Simulation summary

At the r2SCAN+rVV10 with HSE06 band edges level, the C_As defect in Sr4SbAsO (space group No. 107) shows a transition level above valence band (+2/+1) of 0.05 eV.